Computed values

Task: estimate the GGA-PBEsol result for antisite disorder in Mo3Al [Pm-3n] (long-range order parameter 0.50, where 1 is ordered and 0 random).
Answer: typical distance from Al to the nearest Al 2.73 Å, typical distance from Al to the nearest Mo 2.72 Å and typical distance from Mo to the nearest Mo 2.45 Å

Q: What does GGA-PBEsol give for NiAl (amorphous) (rapidly cooled from the liquid state) (remark: a learned potential made the glass)?
A: The typical distance from Al to the nearest Al is 2.66 Å, the typical distance from Al to the nearest Ni is 2.36 Å and the typical distance from Ni to the nearest Ni is 2.47 Å.

Task: estimate the GGA-PBEsol result for Al randomly substituted for Mo in Mo [Im-3m, #229] (6.0 for every 100 atomic sites of the perfect crystal).
Answer: typical distance from Al to the nearest Al 3.21 Å, typical distance from Al to the nearest Mo 2.71 Å and typical distance from Mo to the nearest Mo 2.67 Å

Q: What does GGA-PBEsol give for AuAl (amorphous) (rapidly cooled from the liquid state) (remark: a learned potential made the glass)?
A: The typical distance from Al to the nearest Al is 2.87 Å, the typical distance from Al to the nearest Au is 2.56 Å and the typical distance from Au to the nearest Au is 2.84 Å.